DFT results

Formula; System; Method; Remark; EB(Ge 3d5/2) (adsorbate-free surface E_vac = 0, calibrated to one experimental line) [eV]; Germanium 3d5/2 core-electron binding energy shift (ΔCEBE) from the same level in the substrate [eV]
bare Ge(100) slab with p(2×2) dimer buckling; "surface Ge atom (bonded to 2 Ge, and to 2 O of the adsorbate; 0.6 Å below the adsorbate-free surface's top heavy atom; one of 2 alike) beside reacted O3 (split into O (on Ge) and O2 (on Ge)), coverage 0.78 per nm²"; HSE06 ΔSCF on r2SCAN+rVV10 geometries; "a 3p hole stands in for the 3d one; other products may be lower"; 34.68; 0.85